First-principles data

Formula, Space group, Case, Functional, Remark, Work function Φ [eV]
(100)-oriented Ca2Zn3 surface, Immm, film thickness 6.6 Å, r2SCAN meta-GGA, -, 3.03
(10-10)-oriented La2Rh3Zn surface, P63/mmc, film thickness 4.8 Å, v2-sregTM, -, 2.77
(001)-oriented ordered Ta0.8Nb0.2 surface, I4/m, film thickness 11.5 Å, DFT (PBEsol), -, 3.82
As2Te3 (arsenic telluride), -, "chlorine at the tellurium position (3-fold site) in a sheet, doped with 4.76% chlorine", r2SCAN meta-GGA, doubtful, 4.37
(10-10)-oriented HfRh3Ge2 surface, P63/mmc, film thickness 7.3 Å, HSE06 hybrid DFT, -, 4.70
(010)-oriented ordered MoP1.5As0.5 surface, Cm, film thickness 6.3 Å, DFT (PBEsol), -, 4.57
(100)-oriented CaMg2Zn9 surface, C2/m, film thickness 8.5 Å, optB88-vdW, -, 3.47
Ru4CuAl5, -, "(110)-oriented slab, ~9 Å thick ({310} of the parent cubic lattice), outermost Ru replaced by Pt", DFT-LDA, -, 4.73
(11-20)-oriented Cu3Al surface, P3m1, film thickness 4.0 Å, DFT (PBEsol), -, 4.61
(110)-oriented Ti2Pd2GaBi surface, I-42d, film thickness 6.5 Å, r²SCAN+D3(BJ), -, 4.15
CaIn2, P63/mmc, "(11-20) surface, 4.9 Å film", r2SCAN meta-GGA, -, 3.61
(11-20)-oriented ordered Ba0.75Sr0.25 surface, P-6m2, film thickness 4.3 Å, rev-vdW-DF2, -, 2.49
W2SnTeS3Se2, -, 2D sheet, r2SCAN meta-GGA, doubtful, 4.94
(001)-oriented PdBiAs surface, P213, film thickness 9.5 Å, r²SCAN+SOC, -, 4.52
(110)-oriented MgPdAu6 surface, Fmmm, film thickness 11.7 Å, DFT (PBEsol), -, 5.00
(100)-oriented Pd4AuIn surface, C2/m, film thickness 12.6 Å, HSE06 hybrid DFT, -, 4.52
Cr2TeO6, -, "(001)-oriented slab, ~9 Å thick, outermost O replaced by Se", r2SCAN meta-GGA, -, 4.88
MnPtAl, P63/mmc, "(11-20) surface, 8.6 Å film", BEEF-vdW, -, 4.94
(110)-oriented Mg4ScZn5 surface, P4/mmm, film thickness 6.9 Å, AM05, "doubtful: the cells may differ in a second way, such as a distortion that only some of them made, so their differences needn't come from the stated change", 3.31
(100)-oriented NbMoN surface, P4/nmm, film thickness 10.8 Å, HSE06 hybrid DFT, -, 3.73
SrMgPdGe2, I-4m2, "(100) surface, 8.6 Å film", r²SCAN+rVV10, -, 3.60
(101)-oriented MgNb2Ir3 surface, P4/mmm, film thickness 11.3 Å, mBEEF, -, 4.22
(0001)-oriented Pt3Al2 surface, P63/mmc, film thickness 19.4 Å, DFT (PBEsol), -, 4.92
(110)-oriented MgRhCuSn surface, F-43m, film thickness 4.4 Å, r²SCAN+SOC, -, 3.73
CoCu7, P21/m, "(010) surface, 5.0 Å film", HSE06 hybrid DFT, doubtful, 4.25
(101)-oriented Sc2Cu2Bi surface, P4/mbm, film thickness 10.0 Å, DFT (PBEsol), -, 3.38
(010)-oriented IrCo5Al6 surface, Cmmm, film thickness 18.2 Å, HSE06 hybrid DFT, -, 4.78
La2Rh2In, P4/mbm, "(100) surface, 3.8 Å film", DFT (PBEsol), doubtful, 2.58
PdS (palladium sulfide), P63/mmc, "(11-20)-oriented surface, film thickness 7.2 Å", DFT-LDA, -, 5.42
CaY3, -, "(0001)-oriented slab, ~11 Å thick ({0001} of the parent hexagonal lattice)", r2SCAN meta-GGA, -, 3.25
(10-10)-oriented Mg3Y3AuCu2 surface, P-62m, film thickness 12.8 Å, DFT (PBEsol), -, 3.17
(110)-oriented TiRu3P2 surface, Pmc21, film thickness 9.8 Å, DFT (PBEsol), -, 4.24